Crystal	Space group	System	Functional	Remark	Result	observed
ScTiSi	P4/nmm	-	MS-PBEl	-	density of states within about 0.4 eV of the Fermi energy 0.821 states/eV per atom	-
Cr3Si-type Nb3Pt	-	point defect Ge_Nb, substituted fraction x = 1/24	mBEEF	-	density of states within about 0.4 eV of the Fermi energy 0.933 states/eV per atom	-
tetragonal Ba4Mg3Ag	P4/mmm, no. 123	point defect Pb_Mg (14-fold site), substituted fraction x = 1/12	TM	-	density of states within about 0.4 eV of the Fermi energy 0.950 states/eV per atom	-
rhombohedral ordered Sn0.5Ge0.5In2Se4	R3m, no. 160	-	AM05	-	density of states within about 0.4 eV of the Fermi energy 0.264 states/eV per atom	-
rhombohedral TaSi6C7	R3m, no. 160	point defect Ge_C (site 7 of 7), 14.3% Ge substitution	DFT (LDA)	-	density of states within about 0.4 eV of the Fermi energy 0.224 states/eV per atom	-
hexagonal MnFeAs	P-62m, no. 189	-	DFT-PBEsol	-	density of states within about 0.4 eV of the Fermi energy 0.659 states/eV per atom; spin polarization near the Fermi level -52.22 %; highest spin moment of any atom 2.957 μB	MnFeAs (P4/nmm): ordered moment = 3.6 μB (for Mn, neutron diffraction)
LaY3Te4	Cmmm	neutral Te vacancy (next to 1 La and 5 Y), 48-atom cell	HISS	-	density of states within about 0.4 eV of the Fermi energy 0.494 states/eV per atom	-
monoclinic Sc3NiZn2	C2/m, no. 12	point defect Pt_Ni, substituted fraction x = 1/4	r2SCAN+rVV10	-	density of states within about 0.4 eV of the Fermi energy 0.649 states/eV per atom	-
monoclinic Ta3WSTe7	Cm, no. 8	-	DFT (LDA)	doubtful: the cell's symmetry or starting geometry may have kept it from a lower structure	density of states within about 0.4 eV of the Fermi energy 0.619 states/eV per atom	-
triclinic Hf2VTe6	P-1, no. 2	point defect In_V, substituted fraction x = 1/4	DFT-HSE06	-	density of states within about 0.4 eV of the Fermi energy 0.261 states/eV per atom; spin polarization near the Fermi level 9.52 %; net μ_spin per cell 5.255 μB; highest spin moment of any atom 2.091 μB	-
hexagonal YFeCo3B	P6/mmm, no. 191	point defect C_B, substituted fraction x = 1/6	DFT-HSE06	-	density of states within about 0.4 eV of the Fermi energy 0.259 states/eV per atom; spin polarization near the Fermi level -7.62 %; net μ_spin per cell 37.36 μB; highest spin moment of any atom 3.076 μB	-
orthorhombic Sc2ZrCoCu2Al3	Amm2, no. 38	-	N12	-	density of states within about 0.4 eV of the Fermi energy 0.891 states/eV per atom	-
tetragonal ordered Zr3In0.75Ga0.25	P4/mmm, no. 123	neutral point defect In_Zr (site 2 of 5), 32-site supercell	DFT-r2SCAN	-	density of states within about 0.4 eV of the Fermi energy 0.853 states/eV per atom	-
tetragonal Ba4AgIn	P4/mmm, no. 123	point defect Pb_Ag, substituted fraction x = 1/4	r2SCAN+SOC	-	density of states within about 0.4 eV of the Fermi energy 0.894 states/eV per atom	-
tetragonal TiCo4Al5	P4/mmm, no. 123	neutral point defect Ti_Co (site 2 of 2), 40-site supercell	rVV10	-	density of states within about 0.4 eV of the Fermi energy 0.630 states/eV per atom	-
trigonal Ag3In4Sn	P3m1, no. 156	neutral point defect In_Sn, 32-site supercell	r2SCAN+SOC	doubtful	density of states within about 0.4 eV of the Fermi energy 0.341 states/eV per atom	-